Calculated properties

1. Hf2Cd (I4/mmm): PET-OMAD-S (machine-learned potential) mean atomic volume 20.9 Å^3/atom
2. GaAl$_{2}$AsSb$_{2}$ (P3m1), -0.75% biaxial strain in the (0001) plane: DFT (LDA) (remark: without LO-TO splitting) top zone-centre optical mode 362 cm-1
3. Cd$_{3}$Zn$_{3}$S$_{4}$Se$_{2}$ (P3m1): PET-MAD-S 1.6 (machine-learned potential) G$_{VRH}$ 20.97 GPa, Hill Young's modulus E$_{H}$ 56.43 GPa, elastic tensor component C$_{11}$ 86.98 GPa, elastic tensor component C$_{12}$ 46.53 GPa, elastic tensor component C$_{13}$ 42.62 GPa, elastic tensor component C$_{33}$ 112.8 GPa
4. MgZn5O6 (P3m1), -1% biaxial strain in the (0001) plane: rigid-ion Morse (force field) strain energy E$_{s}$ 1.354 meV atom⁻¹, average in-plane stress (σ$_{xx}$ + σ$_{yy}$)/2 (tensile > 0) -1.893 GPa
5. MgZnSi$_{2}$O$_{6}$ (R3): DFT-PBE (remark: doubtful) orientationally averaged effective hole mass (harmonic average) 2.670 mₑ
6. SrAl$_{2}$Si$_{2}$ (P-3m1): DFT-PBEsol mean atomic volume 22.1 Å^3/atom
7. Al$_{5}$N$_{2}$PAs$_{2}$ (R3m), -2.4% uniaxial strain along [0001]: DFT-PBE theoretical bandgap 0.00 eV
8. Hg$_{2}$AsCl (R3m): PW91 (remark: doubtful: it includes the strain energy of another functional's geometry) ΔH$_{f}$ -0.18 eV per atom